Computed values

[PBE] Cs2PtCl6 (Fm-3m): ΔE_f = -1.32 eV atom⁻¹
[r2SCAN] K3Ni2O4(O2) (P1): ΔE_f = -1.19 eV atom⁻¹
[r2SCAN] In3SiH3Te3 (Cm): ΔE_f = -0.19 eV atom⁻¹
[r2SCAN] Ti2O (P-31m): ΔE_f = -1.98 eV atom⁻¹
[r2SCAN] NiMnSbO6 (P42nm): ΔE_f = -1.53 eV atom⁻¹
[r2SCAN] ThRu2P2 (I4/mmm): ΔE_f = -1.08 eV atom⁻¹
[PBE] ScTaC2 (I41/amd): ΔE_f = -0.68 eV atom⁻¹
[PBE] CsZr2N3 (I4/mmm): ΔE_f = -1.16 eV atom⁻¹